Be-Si co-doped wurtzite GaN with 16.7% Be and 16.7% Si on the cation sites, stress-free, one quasi-random Ga32Be8Si8N48 cell
functional: r2SCAN+rVV10
Bader charge of N (average): -1.93 e